{"compound": "InGaS2", "space_group": "C2/c", "system": "(100) surface, 11.7 Å film", "method": "r2SCAN+SOC", "IP [eV]": 5.14}
{"compound": "Ir2CoPt", "space_group": "R3m", "system": "neutral Co vacancy, 36-atom cell, from the pure elements", "method": "HSE06", "remark": "doubtful: it includes the strain energy of another functional's geometry", "E_form [eV]": 2.09}
{"compound": "rhombohedral intermetallic Sc₄Pd₂CuIn", "space_group": "R3̄m", "method": "PBEsol", "calculated energy gap [eV]": 0.00}
{"compound": "orthorhombic nickel indium antimonide Ni₂In₃Sb", "space_group": "Fmm2", "method": "SevenNet-0 (machine-learned potential)", "volume [Å3/atom]": 19.1}
{"compound": "monoclinic ordered RhGe₀.₇₅Si₀.₂₅", "space_group": "Pm", "method": "r2SCAN+SOC", "density of states within about 0.4 eV of the Fermi energy [states/eV per atom]": 0.421}
{"compound": "tetragonal GeLaPPd", "space_group": "P4/nmm", "system": "(100) face, thickness t = 12.5 Å", "method": "r2SCAN+SOC", "calculated energy gap [eV]": 0.00}
{"compound": "orthorhombic ordered Mo₀.₅W₀.₅TlO₄", "space_group": "Immm", "method": "MACE-MPA-0 (machine-learned potential)", "G_VRH [GPa]": 46.63, "isotropic Young's modulus in the Voigt–Reuss–Hill (VRH) scheme [GPa]": 125.7, "maximum zone-centre vibrational frequency of the computational cell [cm^-1]": 727.4, "VRH Poisson's ratio": 0.348, "polycrystalline longitudinal elastic wave velocity vl [km/s]": 4.937, "polycrystalline transverse sound velocity [km/s]": 2.385}
{"compound": "trigonal intermetallic PtNiCuAl₃", "space_group": "P3m1", "system": "neutral Pt vacancy (V_Pt), supercell size: 36 atoms", "method": "r2SCAN-L", "density of states within about 0.4 eV of the Fermi energy [states/eV per atom]": 0.271}
{"compound": "InAl7P6As2", "space_group": "Cm", "method": "HSE06", "calculated maximum gap around the Fermi energy [eV]": 2.109, "calculated energy gap between occupied and unoccupied states [eV]": 2.109}
{"compound": "Ti2AlC MAX phase", "space_group": "P63/mmc", "system": "Sc substituting for Ti, 25% Sc", "method": "PBEsol+DMFT", "largest screened d-shell local moment in the paramagnetic phase [Bohr magnetons]": 0.090, "maximum equal-time d-shell moment [Bohr magnetons]": 1.553}
{"compound": "Ba5Ga2Al3Sn", "space_group": "P-6m2", "system": "Tl substituting for Ga, 1 in 6", "method": "MS0", "remark": "doubtful: it includes the strain energy of another functional's geometry", "substitutional energy [eV]": -0.02}
{"compound": "orthorhombic CdMg₂S₂Se", "space_group": "Cmc2₁", "system": "(100) face, thickness t = 6.2 Å", "method": "PBEsol", "IP [eV]": 6.08}